Formula  Space group  System  Method  Result
V3Ga2B4  P-3m1, trigonal  -  DFT-PBE  magnetization M 0.00 Bohr magnetons per atom
Na3LuBr6  P-31c, trigonal  -  DFT-PBE  magnetization M 0.00 Bohr magnetons per atom
CrVO3  R32  -  r²SCAN+U  largest site-resolved magnetic moment 2.38 μB; magnetization 0.00 T; energy advantage of parallel spin alignment over the best alternative arrangement -35 meV per magnetic atom
BiAl4Se5  P1, triclinic  -  r²SCAN+rVV10  calculated density 4.54 g/cc; energy relative to competing phases 83 meV per atom; energy of cohesion 3.85 eV/atom
aluminum niobate  F-43m, cubic  -  DFT-r2SCAN  atomic volume 23.6 Å³/atom
Y3Pb  Pm-3m, cubic  (111) surface plane  DFT-r2SCAN  electron work function 3.47 eV
TiRhAs  F-43m, cubic  -  DFT-HSE06  theoretical Eg (direct) 2.37 eV
CsFeF4  I4_1/a, tetragonal  -  r²SCAN+U  E_f -2.74 eV/atom